First-principles data

the gas-phase insertion Ti(CH3)2Cp2 + SiF2 → Ti(SiF2CH3)(CH3)Cp2 by ωB97M-V//ωB97X-D3(BJ) (remark: this method missed its lab check on activation energies) => activation enthalpy at 298 K relative to the separated reactants on the singlet surface 13.6 kJ/mol